| Formula | Space group | System | Method | Remark | Result |
|---|---|---|---|---|---|
| ordered Mg0.4Zn0.6O | Imm2 | - | r2SCAN meta-GGA | - | cell parameter a 3.226 Å; cell length b 16.07 Å; lattice constant c 4.554 Å; density ρ 4.566 g/cm^3; mean NN distance 1.967 Å; average nearest-neighbor distance around Zn (CN = 4) 1.976 Å |
| LiSbF6 (lithium hexafluoroantimonate) | Fm-3m | - | HSE06 hybrid DFT | - | calculated minimum direct energy gap 7.581 eV |
| GeHfO4 | Cmmm | - | GGA-PBEsol | - | calculated minimum direct energy gap 1.497 eV |
| LaRhSi3 | Fmm2 | - | HISS | - | cell volume per atom 17.6 Å^3/atom |
| HfRu2B2 | I4/mmm | at 12 GPa | GGA-PBEsol | - | density of states within about 0.2 eV of the Fermi energy 0.590 states/eV per atom |
| Sr2TiSnO6 | I4/m | - | RPA@r2SCAN | doubtful: the cell and its end members may not have kept one structure | formation energy referenced to the I4/mcm phases of SrTiO3 and SrSnO3 6.738 meV atom⁻¹ |
| BaSrAuAs | F-43m | - | r2SCAN meta-GGA | - | K0 43 GPa |
| Ga2Al2AsP3 | P3m1 | - | HSE06 hybrid DFT | doubtful: it includes the strain energy of another functional's geometry | E_form -0.59 eV/atom |
| Sr2MgAg | R3m | - | HSE06 hybrid DFT | without LO-TO splitting | ω_max(Γ) 219 cm^-1 |
| Ta2Co3Cu | R-3m | +6.75% shear strain between [0001] and [1-100] | HSE06 hybrid DFT | - | calculated VBM–CBM gap 0.00 eV |
| InGa2Al3As4Sb2 | Cm | +3% uniaxial strain along [100] | HISS | - | calculated minimum direct energy gap 1.071 eV; ΔE vs. the undeformed cell 7.391 meV atom⁻¹; uniaxial stress (tension positive) 3.109 GPa |
| WPdSi2 | P4/mmm | - | rSCAN | - | density of states within about 0.2 eV of the Fermi energy 0.513 states/eV per atom; average Fermi velocity 4.141 10⁵ m/s |
| Zr2Ni2Sn | Cmmm | +1.5% biaxial strain in the (010) plane | r2SCAN meta-GGA | - | lowest zone-centre optic mode frequency (negative when imaginary) 87.89 cm^-1 |
| Zr2VGaN | Cmc2_1 | - | PET-OMat-S (machine-learned potential) | - | K0 143 GPa |
| Li2HfI6 | R-3 | - | r2SCAN+D3(BJ) | - | calculated minimum direct energy gap 2.523 eV |
| Mg2CdSc6In3 | C2/m | - | AM05 | - | calculated VBM–CBM gap 0.00 eV |
| Ti3Au | I4/mmm | on the lattice of Ti3Cu | r2SCAN meta-GGA | doubtful | average Fermi velocity 2.037 10⁵ m/s |
| SrZn2Ge2 | C2/m | - | r2SCAN meta-GGA | doubtful | electron-phonon coupling constant λ 0.167; electron mean free path λ (300 K) 18.08 nm |
| ordered Mg0.5Zn0.5Te | P-31m | - | r2SCAN+SOC | - | calculated VBM–CBM gap 0.00 eV |
| Ba2CuO2F | R-3m | - | r2SCAN meta-GGA | - | lowest zone-centre optic mode frequency (negative when imaginary) 49.00 cm^-1; ⟨ε∞⟩ 3.493; orientationally averaged refractive index in the long-wavelength limit 1.869; ne − no -0.136 |
| Hf2NbSe6 | R-3 | - | HSE06+D3(BJ) | - | E_form -1.27 eV/atom |
| Sr2CoZnO2Se2 | P3m1 | -1% uniaxial strain along [11-20] | GGA-PBEsol | not the ground state; doubtful: the k-mesh, or the interpolation on it, may be too coarse | max. atomic spin moment ms 2.108 μB |
| LaZr2Ir2 | I4/mmm | - | PET-MAD-S 1.6 (machine-learned potential) | - | E_form -0.82 eV/atom |
| In5N3Sb2 | R-3m | - | GGA-PBEsol | - | density of states within about 0.2 eV of the Fermi energy 0.307 states/eV per atom |